Calculated properties

crystal; system; theory; remark; ground-state Bader charge of Ru [e]; final-state Bader charge of Ru, including the core-hole charge [e]
pristine Ru(0001); "surface Ru atom (bonded to 9 Ru, and to C of the adsorbate; level with the adsorbate-free surface's top heavy atom; one of 3 alike) beside the adsorbed product of the step GaMe3 → GaMe2* + Me*, coverage 0.99 per nm²"; r2SCAN on r2SCAN+rVV10 geometries; the product may have lower forms; 0.06; -0.22